First-principles data

The reaction OH* → O* + H* (decomposition of an adsorbed fragment; the group's H moves to a surface N atom that is three or more bonds from its site, and its O atom bonds to a surface Ga atom that is two bonds from its site) at two bonded surface atoms (Ga-OH and N-H) on otherwise unpassivated GaN(101̄0) surface (1.32 nm² cell) was studied in r2SCAN+rVV10, where its Bader charge of the reacting Ga atom at the transition state equals 1.58 e, its Bader charge of the reacting N atom at the transition state equals -1.53 e, its Bader charge of the reacting O atom at the transition state equals -1.23 e and its Bader charge of the reacting H atom at the transition state equals 0.48 e.